Calculated properties

Q: What does DFT (r2SCAN) give for ZnPuO4 [Pnc2, #30]?
A: The 300 K effective density of valence-band states N_V is 1.3e+20 cm⁻³, the energy separation to the next valence band of the same spin is 0.29 eV and the ΔE to VB top of opposite spin is 0.74 eV.